DFT results

Cu2TiTe3 (C2/m, monoclinic) by r2SCAN => crystallographic density Dx 6.51 g/cc, E_hull (compound itself excluded from the hull) -20 meV per atom, cohesive energy of the solid 3.70 eV/atom, Fermi-level density of states 0.03 per eV per atom
barium cuprate (Cmcm, orthorhombic) by r2SCAN => G 37 GPa, Young's modulus of elasticity 96 GPa
Ga2O3 (Cmc21) by TASK => theoretical offset of the lowest direct gap above the band gap from the TASK meta-GGA 0.00 eV
trirutile nickel tantalate by r²SCAN+U => bulk modulus B0 210 GPa